First-principles data

## NaNb2S4 [P3m1]
r²SCAN+rVV10 results
remark: the magnetic order is undecided
magnetic moment: 0.00 μB per atom

## LaOs4Sb12 [Im-3]
r²SCAN results
magnetic moment: 0.00 μB per atom

## H6Mg2Ti [I4/mmm]
r²SCAN results
magnetic moment: 0.00 μB per atom

## Cu2MoTi5 [P4mm]
r²SCAN+rVV10 results
magnetic moment: 0.00 μB per atom

## BiO2Rb [R-3m]
r²SCAN+rVV10 results
magnetic moment: 0.00 μB per atom

## Cs5GdTe4 [P-4m2]
GGA-PBE results
magnetic moment: 0.70 μB per atom

## MgS5V4 [P-1]
r²SCAN+rVV10 results
magnetic moment: 0.00 μB per atom

## CaPt5Sn [R-3m]
r²SCAN results
magnetic moment: 0.00 μB per atom

## thortveitite-type Mn2O7P2
GGA-PBE results
magnetic moment: 0.00 μB per atom

## TbIn4Te5 [P3m1]
r²SCAN+rVV10 results
remark: 4f moments left out
magnetic moment: 0.00 μB per atom

## MnNa2O4 [Cmcm]
r²SCAN+U results
remark: the magnetic order is undecided
magnetic moment: 0.14 μB per atom

## H6Li3Rh [P21/c]
r²SCAN results
magnetic moment: 0.00 μB per atom

## AuF6Sn [P-1]
r²SCAN results
magnetic moment: 0.00 μB per atom

## CrF6Nb [P-1]
r²SCAN+U results
magnetic moment: 0.62 μB per atom

## B2H7Li [C2]
GGA-PBE results
magnetic moment: 0.00 μB per atom

## Ba3P14 [Pm]
r²SCAN+rVV10 results
magnetic moment: 0.00 μB per atom

## NaPbSc [Pnma]
r²SCAN results
magnetic moment: 0.00 μB per atom

## C3SiTa4 [P63/mmc]
GGA-PBE results
magnetic moment: 0.00 μB per atom

## O8RbRhS2 [C2/m]
r²SCAN+rVV10 results
magnetic moment: 0.00 μB per atom

## F2NeOV [P4mm]
r²SCAN results
magnetic moment: 0.00 μB per atom

## As2NaRh4Te [P4/mmm]
r²SCAN results
magnetic moment: 0.00 μB per atom

## CrH6Li2 [P-62m]
r²SCAN results
magnetic moment: 0.00 μB per atom

## LaRbSe4 [P4/nbm]
GGA-PBE results
magnetic moment: 0.00 μB per atom

## wurtzite-stannite CdGeLi2S4
r²SCAN+rVV10 results
magnetic moment: 0.00 μB per atom

## Rb2NdScSe4 [R3m]
r²SCAN+rVV10 results
remark: 4f moments left out
magnetic moment: 0.00 μB per atom

## antifluorite Na2S [Fm-3m]
GGA-PBE results
magnetic moment: 0.00 μB per atom

## Ge6Hf4IrOs6 [Im-3m]
r²SCAN results
magnetic moment: 0.00 μB per atom

## BiRb3S3 [P213]
HSEsol results
magnetic moment: 0.00 μB per atom

## In5RhY [P4/mmm]
r²SCAN results
magnetic moment: 0.00 μB per atom

## Ba2NaO6Os [Fm-3m]
r²SCAN results
magnetic moment: 0.10 μB per atom
experiment: saturation moment per atom = 0.02 μB (double perovskite)

## CsMnF4 [P4/mbm]
r²SCAN results
remark: the magnetic order is undecided
magnetic moment: 0.67 μB per atom

## Br6MnNa2V [R3]
r²SCAN results
magnetic moment: 0.20 μB per atom